When BaSrOTe (P4/nmm, tetragonal) ((1,1) superlattice) is calculated with SCAN (remark: doubtful: it includes the strain energy of another functional's geometry), the formation energy is -2.5 eV per atom.
We ran r2SCAN on LaFePdSb2 (P4/nmm, tetragonal) and found that its density of states within about 0.4 eV of the Fermi level is 0.795 states/eV per atom.
When YSn (Cmcm, orthorhombic) is calculated with PET-MAD-S 1.6 (machine-learned potential), the formation energy is -0.9 eV per atom.
We ran SCAN on cubic perovskite strontium germanate and found that its median energy of the optical transitions is 9.962 eV.
We ran r2SCAN on ZrTaV4 (Pmma, orthorhombic) ((2,2) superlattice) and found that its Poisson's ratio (Hill average) is 0.440, its longitudinal speed of sound in a polycrystal is 4.804 km/s, its transverse speed of sound in a polycrystal is 1.573 km/s and its elastic Debye temperature is 212.8 K.
We ran PBEsol on VWB4 (Pmmm) (1 + 1 superlattice) and found that its bulk modulus is 322 GPa.
When SrCoPdGa (Pmm2, orthorhombic) ((1,1) superlattice) is calculated with PBEsol, the formation energy is -0.3 eV per atom.
We ran LAK on Ca4LaLuGe2N2 (P4/mmm, tetragonal) ((1,1) superlattice) (remark: doubtful: it includes the strain energy of another functional's geometry) and found that its formation energy is -1.0 eV per atom.
We ran rev-vdW-DF2 on Nb5RuSi2 (P-4m2) (remark: doubtful: it includes the strain energy of another functional's geometry) and found that its formation energy is -0.4 eV per atom.
We ran PBEsol on indium bismuthide (InBi) (P2_1/m, monoclinic) ((4,4) superlattice) (remark: doubtful) and found that its density of states within about 0.4 eV of the Fermi level is 0.431 states/eV per atom.
We ran MACE-MPA-0 (machine-learned potential) on BaAu2AlGa (P2_1/m, monoclinic) ((2,2) superlattice) and found that its volume is 23 Å³ per atom.
We ran RPA@r2SCAN on RbKBa2P2 (P-4m2, tetragonal) ((1,1) superlattice) and found that its formation energy is -0.8 eV per atom.
When ScInTe2 (R3m, rhombohedral) is calculated with HSE06, the calculated band gap is 0.0 eV.
We ran r2SCAN on CuNiO2 (Pmmm, orthorhombic) ((3,3) superlattice) and found that its density of states within about 0.4 eV of the Fermi level is 0.496 states/eV per atom, its shear modulus (Hill average) is 36.39 GPa, its Young's modulus (Hill average) is 102.6 GPa, its Poisson's ratio (Hill average) is 0.409, its longitudinal speed of sound in a polycrystal is 6.131 km/s and its transverse speed of sound in a polycrystal is 2.404 km/s.
When Fe3Co4Cu (P4/mmm) is calculated with PBEsol+DMFT, the largest lasting moment of a d shell in the paramagnet is 2.425 μB and the largest instantaneous moment of a d shell is 2.679 μB.
We ran PBEsol on Pb3SnSe2S2 (Pmm2, orthorhombic) ((2,2) superlattice) and found that its volume is 27 Å³ per atom.
When AgAuIn4 (P4/nbm, tetragonal) ((1,1) superlattice) is calculated with PBEsol (remark: doubtful), the density of states within about 0.4 eV of the Fermi level is 0.348 states/eV per atom.
We ran r2SCAN on Rh3Mg2In (P4/mmm, tetragonal) and found that its formation energy is -0.5 eV per atom.
When Ti2CrWMn2 (P4mm, tetragonal) ((1,1) superlattice) is calculated with r2SCAN, the volume is 13 Å³ per atom.
We ran r2SCAN on ZrPd2Ga (P63/mmc) and found that its volume is 17 Å³ per atom.
We ran HSE06 on Cd4S2SeTe (I-4, tetragonal) and found that its formation energy is -0.7 eV per atom.
When Pt2B (P4/mmm, tetragonal) is calculated with r2SCAN-L, the density of states within about 0.4 eV of the Fermi level is 0.288 states/eV per atom.
When Nb5V5Cr2 (Pmmm, orthorhombic) ((1,1) superlattice) is calculated with r2SCAN, the formation energy is 0.1 eV per atom.
When BaPt2CuAgAu (Cccm, orthorhombic) ((1,1) superlattice) is calculated with PBEsol, the bulk modulus is 112 GPa.